First-principles data

PBEsol predicts that Hf$_3$C$_2$N (I4/mmm, no. 139) has an elastic stiffness constant C$_{33}$ of 585.2 GPa, an elastic stiffness constant C$_{44}$ of 187.4 GPa, an isotropic Poisson ratio (VRH) of 0.195, a longitudinal acoustic velocity (polycrystalline average) of 6.385 km/s, a transverse elastic wave velocity in the polycrystal of 3.930 km/s and a θ$_D$ from elastic constants of 565.2 K.